CoSi2 (space group No. 225), single additional S atom, having taken the site of one Co, which it pushed off by GGA-PBEsol (remark: not checked against measurements; probably only metastable against splitting into two defects) → relative formation energy of S (most stable site = 0) under extreme Co-rich conditions, at which a native defect forms at no energy cost 1.13 eV, relative formation energy of S (most stable site = 0) under extreme Si-rich conditions, at which a native defect forms at no energy cost 1.42 eV, ΔEf relative to the most stable S site (midpoint chemical potentials) 0.99 eV